Relaxed structures from a DFT study of Na on Ga's site at the perfect basal screw dislocation in GaN (P63mc)

They can include metastable forms and reference structures, such as a clean host or a free molecule. Learned potentials proposed many of the starting structures, and made any amorphous part.

The defect in the dipole's cell (Ga287N288Na, net moment 2 μB), relaxed in r2SCAN:
576
Lattice="16.6421 -15.5336 1.5917 16.5744 15.5336 -1.592 0 0 12.7345" pbc="T T T"
N 23.26 7.449 -0.687
Ga 10.364 8.082 -0.626
N 12.205 7.451 -0.474
Ga 21.429 8.091 -0.515
N 21.433 10.046 -0.498
Ga 12.206 10.67 -0.49
N 21.423 4.862 -0.391
Ga 12.219 5.5 -0.414
N 17.735 7.459 -0.405
Ga 15.897 8.091 -0.397
N 15.897 10.042 -0.405
Ga 17.737 10.679 -0.399
N 15.902 4.865 -0.307
Ga 17.739 5.508 -0.314
N 17.733 12.631 -0.329
Ga 15.895 13.265 -0.306
N 12.203 2.263 -0.178
N 23.013 2.105 -0.095
N 17.718 2.274 -0.116
Ga 15.889 2.915 -0.135
Ga 21.344 2.904 -0.142
N 15.924 -0.318 0.146
Ga 17.754 0.326 0.131
N 21.39 -0.381 0.246
Ga 12.239 0.318 0.185
N 3.862 2.273 0.202
Ga 29.747 2.916 0.171
N 17.766 -2.907 0.332
Ga 15.929 -2.268 0.305
N 25.973 2.263 0.279
N 12.246 -2.916 0.389
Ga 21.436 -2.303 0.44
N 10.428 -0.324 0.378
Ga 23.194 0.296 0.396
Ga 10.412 -2.269 0.529
N 10.406 -5.496 0.647
N 23.29 -2.9 0.647
Ga 7.611 2.902 0.559
N 7.614 4.851 0.61
Ga 26.036 5.486 0.605
Ga 23.305 -4.853 0.664
N 27.009 -5.499 0.938
Ga 6.701 -4.854 0.931
Ga 24.198 8.083 0.874
N 6.69 -2.896 0.96
N 24.214 4.838 0.977
Ga 9.444 5.488 0.966
N 9.43 7.442 0.952
Ga 27.012 -2.266 1.058
Ga 24.145 2.886 1.128
N 20.496 7.459 1.093
Ga 13.133 8.086 1.125
N 13.135 10.036 1.106
Ga 20.504 10.678 1.11
N 28.847 -2.915 1.195
Ga 4.855 -2.273 1.17
N 27.022 -0.319 1.205
N 9.393 2.248 1.246
N 13.145 4.86 1.202
Ga 20.498 5.509 1.197
N 14.973 7.454 1.195
Ga 18.659 8.094 1.18
N 18.662 10.045 1.184
Ga 14.974 10.675 1.188
Ga 6.646 0.348 1.312
N 18.655 4.873 1.287
Ga 14.981 5.503 1.271
N 14.972 12.625 1.27
Ga 18.659 13.266 1.27
N 4.839 -0.321 1.384
N 32.535 -0.318 1.44
Ga 28.838 0.318 1.394
Ga 13.133 2.912 1.405
Ga 1.149 0.327 1.47
N 14.965 2.271 1.474
N 20.395 2.26 1.477
Ga 18.605 2.922 1.478
N 15 -13.265 1.703
Ga 18.683 -12.613 1.741
Ga 14.997 0.322 1.721
N 28.801 2.265 1.74
N 13.172 -0.322 1.792
N 18.658 -0.327 1.758
Ga 20.481 0.326 1.781
Ga 4.797 2.924 1.833
N 18.699 -10.663 1.903
Ga 15.017 -10.029 1.905
N 15.007 -2.909 1.911
Ga 18.681 -2.273 1.923
Ga 26.967 2.91 1.894
N 13.18 -10.673 1.962
Ga 20.536 -10.023 1.995
N 15.009 -8.081 1.984
Ga 13.169 -7.445 2.049
Ga 18.693 -7.443 2.006
N 18.692 -5.495 2.003
Ga 15.009 -4.858 1.992
N 20.516 -2.921 2.037
Ga 13.169 -2.271 1.955
Ga 9.445 0.318 1.961
N 6.591 2.241 2.021
N 20.533 -8.075 2.096
N 13.171 -5.498 2.069
Ga 20.532 -4.867 2.083
N 24.279 -0.332 2.075
N 9.462 -8.094 2.216
N 9.463 -2.905 2.163
N 26.995 4.851 2.152
Ga 6.664 5.487 2.192
Ga 24.235 -7.452 2.304
N 24.24 -5.497 2.277
Ga 9.471 -4.856 2.251
Ga 24.24 -2.269 2.256
N 7.634 -5.493 2.503
Ga 26.078 -4.861 2.519
Ga 7.639 -2.258 2.541
N 23.267 7.442 2.491
N 26.069 -2.912 2.608
N 10.388 4.851 2.599
Ga 23.266 5.487 2.58
Ga 10.365 8.08 2.558
N 12.206 7.45 2.71
Ga 21.43 8.09 2.667
N 21.435 10.044 2.686
Ga 12.209 10.667 2.693
N 3.921 -2.902 2.761
Ga 29.777 -2.272 2.811
N 7.686 -0.313 2.753
Ga 26.042 0.318 2.81
Ga 10.378 2.907 2.836
N 21.427 4.868 2.789
Ga 12.22 5.499 2.77
N 17.734 7.46 2.78
Ga 15.896 8.091 2.787
N 15.898 10.042 2.779
Ga 17.738 10.679 2.784
N 23.178 2.234 2.878
N 15.9 4.866 2.879
Ga 17.737 5.51 2.872
N 17.735 12.63 2.855
Ga 15.897 13.264 2.876
N 2.079 -0.317 3.035
N 29.782 -0.322 2.966
Ga 3.904 0.337 3.023
Ga 31.608 0.321 3.048
N 12.204 2.264 3.008
Ga 21.382 2.913 2.989
N 17.697 2.273 3.091
Ga 15.876 2.917 3.06
N 17.758 -13.26 3.309
Ga 15.929 -12.618 3.311
N 15.915 -0.32 3.335
Ga 17.742 0.326 3.322
Ga 29.745 2.915 3.34
N 21.434 -0.329 3.421
Ga 12.239 0.318 3.369
N 3.863 2.273 3.383
N 15.939 -10.67 3.482
Ga 17.775 -10.026 3.5
N 17.761 -2.907 3.523
Ga 15.924 -2.268 3.491
Ga 23.242 0.346 3.516
N 25.998 2.252 3.494
N 21.465 -10.659 3.588
Ga 12.25 -10.031 3.578
N 12.24 -8.082 3.646
N 17.771 -8.077 3.591
Ga 15.931 -7.442 3.577
N 15.931 -5.493 3.586
Ga 17.769 -4.856 3.587
N 12.245 -2.916 3.573
Ga 21.454 -2.277 3.62
N 10.428 -0.323 3.562
Ga 21.465 -7.447 3.704
N 21.467 -5.496 3.69
Ga 12.243 -4.863 3.666
Ga 10.412 -2.267 3.713
Ga 7.611 2.902 3.743
Ga 10.397 -7.449 3.794
N 10.404 -5.498 3.828
Ga 23.305 -4.855 3.848
N 23.292 -2.903 3.834
N 7.613 4.852 3.794
Ga 26.053 5.497 3.789
N 23.302 -8.093 3.874
N 27.012 -5.503 4.123
Ga 6.7 -4.848 4.115
N 6.69 -2.893 4.143
N 9.43 7.442 4.137
Ga 24.202 8.089 4.057
Ga 27.019 -2.273 4.235
N 24.229 4.863 4.166
Ga 9.444 5.489 4.15
Ga 24.224 2.917 4.275
N 20.499 7.461 4.275
Ga 13.133 8.085 4.309
N 13.137 10.034 4.29
Ga 20.504 10.679 4.293
N 28.852 -2.919 4.378
Ga 4.854 -2.272 4.353
N 27.038 -0.326 4.38
N 9.393 2.249 4.43
N 13.145 4.861 4.388
Ga 20.501 5.511 4.38
N 14.973 7.454 4.38
Ga 18.66 8.095 4.364
N 18.663 10.046 4.368
Ga 14.976 10.673 4.372
Ga 6.645 0.349 4.495
N 18.663 4.871 4.469
Ga 14.98 5.504 4.457
N 14.977 12.623 4.453
Ga 18.658 13.266 4.455
N 4.838 -0.32 4.567
N 32.54 -0.319 4.621
Ga 28.852 0.315 4.572
N 20.46 2.273 4.628
Ga 13.131 2.913 4.593
Ga 18.64 2.921 4.648
Ga 1.153 0.327 4.652
N 14.961 2.272 4.668
N 15.003 -13.263 4.884
Ga 18.685 -12.612 4.921
N 18.678 -0.318 4.936
Ga 14.995 0.323 4.91
N 28.827 2.262 4.923
N 13.171 -0.322 4.979
Ga 20.503 0.337 4.963
Ga 4.796 2.925 5.017
N 13.183 -10.673 5.143
N 18.7 -10.662 5.085
Ga 15.017 -10.029 5.087
N 15.006 -2.908 5.098
Ga 13.168 -2.27 5.14
Ga 18.688 -2.267 5.105
Ga 9.445 0.32 5.145
Ga 27.006 2.918 5.07
Ga 20.536 -10.022 5.178
N 15.009 -8.079 5.168
Ga 13.169 -7.443 5.23
Ga 18.695 -7.439 5.19
N 18.696 -5.489 5.187
Ga 15.009 -4.857 5.176
N 20.526 -2.904 5.215
N 24.292 -0.313 5.239
N 6.59 2.241 5.205
N 20.534 -8.074 5.28
N 13.171 -5.496 5.252
Ga 20.536 -4.855 5.264
N 9.463 -2.904 5.346
N 27.008 4.857 5.334
N 9.466 -8.085 5.402
Ga 9.472 -4.854 5.433
Ga 24.245 -2.259 5.429
Ga 6.663 5.488 5.376
Ga 24.235 -7.452 5.488
N 24.24 -5.497 5.461
N 7.635 -5.49 5.684
Ga 26.078 -4.863 5.699
Ga 7.64 -2.255 5.724
N 23.268 7.455 5.669
Ga 10.364 8.082 5.742
N 26.07 -2.913 5.785
N 10.388 4.851 5.783
Ga 23.273 5.505 5.762
N 3.921 -2.901 5.944
N 7.686 -0.311 5.937
N 12.205 7.452 5.894
Ga 21.43 8.095 5.851
N 21.435 10.048 5.87
Ga 12.211 10.664 5.876
Ga 29.782 -2.277 5.992
Ga 26.06 0.323 5.968
N 23.209 2.248 5.997
Ga 10.376 2.908 6.021
N 21.435 4.881 5.971
Ga 12.219 5.501 5.955
N 17.735 7.458 5.963
Ga 15.897 8.091 5.971
N 15.898 10.041 5.963
Ga 17.738 10.68 5.968
N 17.734 12.631 6.039
N 29.794 -0.328 6.145
N 15.905 4.865 6.062
Ga 17.742 5.508 6.054
Ga 15.896 13.264 6.062
N 2.077 -0.316 6.221
Ga 3.902 0.338 6.207
Ga 31.619 0.32 6.229
N 12.201 2.264 6.193
Ga 15.895 2.915 6.241
Ga 21.412 2.932 6.163
N 17.729 2.276 6.267
N 17.766 -13.261 6.489
Ga 15.94 -12.617 6.486
N 15.928 -0.316 6.518
Ga 17.758 0.329 6.505
Ga 29.785 2.919 6.505
N 21.45 -0.316 6.602
Ga 12.238 0.319 6.554
N 3.862 2.274 6.568
N 15.943 -10.668 6.663
Ga 17.778 -10.024 6.683
N 17.768 -2.901 6.706
Ga 15.929 -2.266 6.674
N 10.427 -0.322 6.746
Ga 23.256 0.358 6.682
N 26.027 2.258 6.661
N 21.464 -10.658 6.771
Ga 12.261 -10.026 6.761
N 12.244 -8.078 6.829
N 17.773 -8.075 6.774
Ga 15.934 -7.439 6.759
N 15.934 -5.49 6.769
Ga 12.245 -4.861 6.85
Ga 17.773 -4.851 6.77
N 12.245 -2.915 6.758
Ga 21.46 -2.267 6.803
Ga 21.465 -7.442 6.887
N 21.469 -5.488 6.872
Ga 10.412 -2.266 6.897
Ga 7.61 2.903 6.927
Ga 10.402 -7.443 6.978
N 10.406 -5.493 7.011
Ga 23.308 -4.85 7.03
N 23.299 -2.893 7.011
N 7.613 4.853 6.978
Ga 26.062 5.506 6.969
N 23.301 -8.091 7.059
Ga 24.204 8.102 7.236
N 27.011 -5.498 7.307
Ga 6.7 -4.844 7.298
N 6.689 -2.889 7.326
N 24.236 4.879 7.332
Ga 9.443 5.49 7.334
N 9.43 7.444 7.32
Ga 27.024 -2.285 7.407
Ga 24.265 2.944 7.413
Ga 4.853 -2.27 7.536
N 27.054 -0.34 7.536
N 20.496 7.465 7.457
Ga 13.134 8.086 7.494
Ga 18.659 8.096 7.546
N 13.136 10.036 7.476
Ga 20.503 10.683 7.477
N 28.857 -2.922 7.56
N 9.391 2.249 7.614
N 13.147 4.861 7.571
Ga 14.983 5.503 7.639
Ga 20.503 5.516 7.564
N 14.973 7.454 7.563
N 18.662 10.047 7.551
Ga 14.975 10.674 7.556
N 14.972 12.624 7.638
Ga 18.657 13.267 7.639
Ga 6.645 0.349 7.68
Ga 28.87 0.308 7.747
N 18.668 4.872 7.652
N 4.837 -0.319 7.751
N 32.536 -0.319 7.81
Ga 1.15 0.327 7.838
N 14.968 2.272 7.844
N 20.5 2.282 7.81
Ga 13.135 2.913 7.774
Ga 18.662 2.923 7.834
N 15.03 -13.266 8.061
Ga 18.683 -12.613 8.106
N 18.697 -0.311 8.12
Ga 14.999 0.324 8.091
N 28.891 2.253 8.08
N 13.175 -0.32 8.161
Ga 20.525 0.344 8.153
Ga 4.795 2.925 8.201
Ga 27.094 2.91 8.191
N 13.192 -10.67 8.324
N 18.699 -10.663 8.269
Ga 15.025 -10.026 8.27
N 15.008 -2.907 8.28
Ga 13.17 -2.269 8.323
Ga 18.694 -2.262 8.289
Ga 9.444 0.319 8.329
Ga 20.536 -10.022 8.361
N 15.013 -8.077 8.351
Ga 13.173 -7.442 8.414
Ga 18.696 -7.437 8.373
N 13.173 -5.495 8.436
N 18.7 -5.486 8.37
Ga 15.01 -4.855 8.359
Ga 20.54 -4.85 8.448
N 20.535 -2.894 8.398
N 24.286 -0.304 8.43
N 6.589 2.241 8.389
N 20.534 -8.074 8.462
N 9.464 -2.9 8.529
N 27.013 4.843 8.508
N 9.47 -8.078 8.584
N 24.241 -5.492 8.644
Ga 9.474 -4.849 8.616
Ga 24.237 -2.26 8.613
Ga 6.663 5.488 8.559
Ga 24.235 -7.449 8.671
N 23.259 7.482 8.835
N 7.638 -5.479 8.865
Ga 26.077 -4.857 8.884
Ga 7.639 -2.256 8.909
Ga 23.275 5.523 8.94
Ga 10.363 8.084 8.925
N 26.07 -2.899 8.968
N 10.388 4.852 8.966
Ga 21.426 8.103 9.032
N 3.92 -2.899 9.128
N 7.685 -0.312 9.121
Ga 26.072 0.262 9.109
N 23.261 2.239 9.083
Ga 12.219 5.501 9.138
N 12.204 7.452 9.078
N 17.736 7.459 9.146
N 15.898 10.042 9.147
N 21.431 10.054 9.053
Ga 12.207 10.669 9.061
Ga 29.777 -2.276 9.179
Ga 10.377 2.908 9.203
N 15.906 4.866 9.245
N 21.435 4.887 9.153
Ga 17.743 5.509 9.237
Ga 15.897 8.091 9.154
Ga 17.738 10.68 9.152
N 17.733 12.631 9.223
Ga 15.894 13.264 9.246
N 29.781 -0.326 9.339
N 2.076 -0.316 9.406
Ga 3.902 0.338 9.392
Ga 31.61 0.319 9.419
N 12.203 2.264 9.374
N 17.728 2.276 9.438
Ga 15.896 2.916 9.419
Ga 21.445 2.95 9.362
N 17.764 -13.261 9.677
Ga 15.936 -12.619 9.677
N 15.93 -0.316 9.698
Ga 12.239 0.319 9.737
Ga 17.76 0.33 9.684
Ga 29.766 2.914 9.71
N 15.942 -10.67 9.85
N 21.48 -0.298 9.791
N 26.256 2.14 9.757
N 3.862 2.273 9.753
Ga 12.265 -10.027 9.944
Ga 17.777 -10.025 9.867
Ga 15.934 -7.44 9.944
N 12.246 -2.914 9.94
N 17.768 -2.902 9.884
Ga 15.93 -2.266 9.856
N 10.428 -0.322 9.93
Ga 23.303 0.362 9.935
N 21.464 -10.658 9.955
N 12.247 -8.079 10.011
N 17.772 -8.076 9.956
N 15.934 -5.491 9.952
Ga 12.246 -4.86 10.034
Ga 17.772 -4.852 9.952
Ga 21.466 -2.26 9.99
Ga 21.465 -7.445 10.069
N 21.471 -5.493 10.052
Ga 10.412 -2.267 10.082
Ga 7.61 2.902 10.11
Ga 26.038 5.499 10.142
N 23.302 -8.092 10.241
Ga 10.406 -7.438 10.162
N 10.408 -5.489 10.193
Ga 23.307 -4.849 10.215
N 23.3 -2.892 10.197
N 7.613 4.852 10.161
Ga 24.201 8.067 10.423
N 27.008 -5.495 10.491
Ga 6.701 -4.851 10.486
N 6.69 -2.893 10.511
N 24.219 5.01 10.485
Ga 9.443 5.489 10.517
N 9.43 7.443 10.503
Ga 27.011 -2.273 10.605
N 20.499 7.462 10.641
N 28.846 -2.913 10.746
Ga 4.854 -2.272 10.721
N 14.972 7.455 10.746
Ga 13.133 8.088 10.676
Ga 18.661 8.094 10.73
N 13.134 10.038 10.658
N 18.662 10.046 10.735
Ga 14.973 10.675 10.74
Ga 20.502 10.682 10.662
N 27.02 -0.315 10.755
N 9.392 2.249 10.797
N 13.146 4.861 10.753
N 18.664 4.872 10.835
Ga 14.982 5.504 10.822
Ga 20.504 5.51 10.753
N 14.97 12.626 10.822
Ga 18.658 13.267 10.822
N 4.838 -0.32 10.935
Ga 6.645 0.348 10.863
Ga 28.843 0.311 10.943
N 32.534 -0.319 10.995
Ga 1.148 0.327 11.022
N 14.967 2.271 11.022
N 20.48 2.276 10.976
Na 24.355 2.809 10.999
Ga 13.135 2.913 10.955
Ga 18.654 2.921 11.007
N 15.016 -13.266 11.256
Ga 18.683 -12.613 11.293
N 13.174 -0.321 11.343
N 18.688 -0.316 11.298
Ga 14.999 0.323 11.271
Ga 20.519 0.336 11.337
N 28.821 2.26 11.287
Ga 4.796 2.924 11.385
N 13.186 -10.675 11.513
N 18.699 -10.663 11.454
Ga 15.021 -10.029 11.455
Ga 20.536 -10.023 11.545
N 15.011 -8.08 11.534
Ga 15.01 -4.857 11.543
N 15.008 -2.908 11.462
Ga 13.17 -2.27 11.507
Ga 18.692 -2.266 11.469
Ga 9.445 0.319 11.512
Ga 27.016 2.934 11.477
N 20.534 -8.075 11.645
Ga 13.171 -7.443 11.599
Ga 18.694 -7.442 11.556
N 13.172 -5.496 11.62
N 18.695 -5.493 11.552
Ga 20.535 -4.863 11.625
N 20.525 -2.917 11.565
N 24.267 -0.298 11.637
N 6.59 2.241 11.572
N 9.463 -2.906 11.713
N 26.998 4.857 11.698
Ga 6.663 5.487 11.743
N 9.482 -8.071 11.762
N 24.24 -5.495 11.827
Ga 9.47 -4.859 11.802
Ga 24.237 -2.252 11.804
Ga 24.234 -7.45 11.855
N 7.635 -5.498 12.053
Ga 26.076 -4.856 12.07
Ga 7.64 -2.258 12.093
N 10.388 4.851 12.149
Ga 23.268 5.475 12.107
N 26.065 -2.901 12.159
N 3.92 -2.9 12.313
N 7.686 -0.313 12.305
Ga 29.774 -2.272 12.365
Ga 26.029 0.331 12.369
Ga 10.378 2.907 12.386
N 29.776 -0.321 12.522
N 2.077 -0.316 12.589
Ga 3.902 0.337 12.575
Ga 31.605 0.32 12.602
N 17.76 -13.261 12.862
Ga 15.932 -12.619 12.865
N 15.94 -10.67 13.035
N 21.464 -10.659 13.139
Ga 12.257 -10.027 13.127
Ga 17.776 -10.027 13.052
N 17.771 -8.079 13.14
Ga 15.932 -7.442 13.128
N 15.932 -5.493 13.136
Ga 17.771 -4.856 13.135
N 12.244 -8.081 13.197
N 21.466 -5.493 13.238
Ga 12.244 -4.863 13.218
Ga 10.4 -7.447 13.347
Ga 21.464 -7.445 13.253
N 23.301 -8.092 13.425
